Calculated properties

crystal  space group  system  theory  remark  result
MoNi2  I4/mmm  -  vdW-DF3-opt1  -  min. optical phonon freq. at Γ (imag. as negative) 167.8 cm⁻¹
MgNbCo2  -  slab cut parallel to the (110) plane, thickness ~11 Å, Ag replacing the outermost Mg atoms  HSE06  -  N(E) within ~0.2 eV of E_F 0.487 states/eV per atom
Rb2ZrCl2I4  C2/m  (001) face, t_film = 12.8 Å  GGA-PBEsol  -  electron affinity χ 3.62 eV
Mg3SeS2  Pm  -  HSE06  -  E_form -1.50 eV/atom
WSnS4  -  Cr incorporated on the Sn sublattice in a sheet, 1 out of 6  GGA-PBEsol  -  spin polarisation of the electronic states near the Fermi level -2.36 %; net μ_spin per cell 1.11 μ_B; maximum local spin moment 1.281 μ_B
Mg4Pt2GaGe  -  slab cut parallel to the (11-20) plane, ≈11-Å-thick layer with the outermost Mg substituted by Cd, indices in the ordered crystal's lattice basis  HSE06  -  calculated energy band gap 0.00 eV
Zr2TaGe2  P4/mbm  neutral Ta vacancy defect, vs. pure elements, 40 atoms/cell  PET-MAD-S 1.6 (machine-learned potential)  -  formation energy 1.72 eV
AgH2SO5  P-1  neutral Ag vacancy defect (site 1 of 2), 36-atom host supercell  HSE06  doubtful: the cells may be in different spin or electronic states, so their differences needn't come from the stated change  calculated max. energy gap near E_F 4.017 eV
PdNiGe  P4/nmm  Au incorporated on the Ni sublattice, 1 out of 8  vdW-DF  -  N(E) within ~0.4 eV of E_F 0.332 states/eV per atom
Fe3Ni8  C2/m  (001) face, t_film = 8.6 Å  HSE12s  doubtful: the run may have ended in a false, metastable or unconverged electronic or spin state  spin polarisation of the electronic states near the Fermi level 41.85 %; maximum local spin moment 3.412 μ_B
Cs3RbCd4O2Se4  P1  -  HSE06  -  cell volume per atom 29.7 A^3/atom
KInO2  P63/mmc  -  HISS  -  calculated energy band gap 4.62 eV
Sn4GeS4Se6  Cm  sheet, 2 layers  r²SCAN+D3(BJ)-ATM  -  valence band maximum below the vacuum level 6.35 eV
InAl3P3As  C2  neutral Al vacancy defect (next to 1 As and 3 P), 48-atom host supercell  LDA  -  calculated energy of the lowest unoccupied state relative to the highest occupied state 0.036 eV
La4AsPTe2  Pmm2  -  PET-OMAD-S (machine-learned potential)  -  transverse elastic wave velocity in the polycrystal 1.971 km s⁻¹; Debye temperature from elastic wave velocities 210.9 K
In2CrTeO8  Cmmm  (010) face, t_film = 6.9 Å  HSE06  doubtful: this k-mesh is coarse for a metal  electron affinity χ 6.13 eV